Simulation summary

LaPtSb (F-43m) / the relaxation of a second structure type (r2SCAN) / calculated Kohn–Sham gap of the ZrBeSi-type phase 0.00 eV